{"formula": "BiSb3P4O4", "sg": "P1", "xc": "HSE06+D3(BJ)", "calculated band gap [eV]": 1.40}